Cr4Zn [I4/m] was studied in r²SCAN, where its average volume per atom equals 11.7 A^3/atom. triclinic PtGe3S4Se2Te2 [P1, No. 1] was studied in BEEF-vdW, where its average volume per atom equals 24.6 A^3/atom. Within PET-OMAD-S (machine-learned potential), SrLaAgSe3 [C2/m] is found to have an average volume per atom of 27.3 A^3/atom. Sn3Si5 [Cm] was studied in GGA-PBEsol, where its average volume per atom equals 24.9 A^3/atom. Within PET-OMAD-S (machine-learned potential), orthorhombic Al2InP2As [Imm2, No. 44] is found to have an average volume per atom of 22.7 A^3/atom. Within r²SCAN, tetragonal HfLaMg6 [P4/mmm, No. 123] is found to have an average volume per atom of 24.0 A^3/atom. rhombohedral InTl2ScCl6 [R3, No. 146] (-3% uniaxial deformation along [1-100]) was studied in GGA-PBEsol, where its average volume per atom equals 30.5 A^3/atom. monoclinic HgZnCd2Be2S6 [Cm, No. 8] was studied in HSE, where its average volume per atom equals 20.7 A^3/atom. tetragonal GaAgGeSe4 [I-4, No. 82] (+2.4% uniaxial deformation along [100]) was studied in PET-OMat-S (machine-learned potential), where its average volume per atom equals 26.7 A^3/atom. Within GGA-PBEsol, monoclinic InRb2CsBr4 [P2/m, No. 10] (+2.4% uniaxial deformation along [010]) is found to have an average volume per atom of 40.4 A^3/atom. Within MS2, InAl2NAs2 [I-4m2] (+2% biaxial strain in the (001) plane) is found to have an average volume per atom of 19.3 A^3/atom. tetragonal MoV4C4 [I4/m, No. 87] was studied in r2SCAN+rVV10, where its average volume per atom equals 9.9 A^3/atom. tetragonal AgLuF4 [P4/mmm, No. 123] was studied in LDA, where its average volume per atom equals 13.0 A^3/atom. Within GGA-PBEsol, tetragonal ZnCoRhNb [I-4m2, No. 119] (external pressure of 20 GPa) is found to have an average volume per atom of 12.4 A^3/atom. Within r²SCAN, NaHCl2 [Pnnm] is found to have an average volume per atom of 20.7 A^3/atom. Within optB88-vdW, tetragonal VWGe [P4/nmm, No. 129] is found to have an average volume per atom of 14.9 A^3/atom. triclinic Bi2Mg3CaN6 [P1, No. 1] was studied in PET-OMat-S (machine-learned potential), where its average volume per atom equals 15.8 A^3/atom. Within LDA, rhombohedral SnBaS3 [R-3c, No. 167] is found to have an average volume per atom of 24.2 A^3/atom. Within r2SCAN+rVV10, monoclinic Mg2C3 [C2/m, No. 12] (+3% equibiaxial strain in (100)) is found to have an average volume per atom of 11.1 A^3/atom. tetragonal Hf4SiP [I422, No. 97] was studied in SevenNet-0 (machine-learned potential), where its average volume per atom equals 18.3 A^3/atom. orthorhombic AlFe2Zr2 [Immm, No. 71] (-1.5% uniaxial deformation along [100]) was studied in EAM (force field), where its average volume per atom equals 16.6 A^3/atom. Within MS2, Sc3MoSn2N2 [P3m1] is found to have an average volume per atom of 16.1 A^3/atom. trigonal ordered Sn0.0625Ge0.75Si0.1875 [P3m1, No. 156] (+1.5% equibiaxial strain in (0001)) was studied in r²SCAN, where its average volume per atom equals 23.5 A^3/atom. Within GGA-PBEsol, trigonal AlIn2N3 [P-3m1, No. 164] is found to have an average volume per atom of 11.1 A^3/atom.